Computed values

r²SCAN run on triclinic CoNiZr₂ (P1̄) finished: Co–Ni nearest-neighbor distance = 2.55 angstrom, Zr–Co nearest-neighbor distance = 2.56 angstrom, Zr–Ni nearest-neighbor distance = 2.59 angstrom